Simulation summary

tetragonal ordered Hg0.8Cd0.2S [I-4m2] by HSE06 → computed E_g^dir 0.676 eV, hole conductivity effective mass (directional harmonic mean) 0.175 m_0
monoclinic calcium gallate [P21/m], lattice fixed to that of CaAl2O4 by PBEsol → computed E_g^dir 3.991 eV
orthorhombic ordered FrAuSe0.75S0.25 [Imm2], at a pressure of 1.5 GPa by DD-RSH-CAM+SOC → computed E_g^dir 3.388 eV
monoclinic InN6Y5 [P2/m] by GW (G₀W₀@r2SCAN) → computed E_g^dir 1.282 eV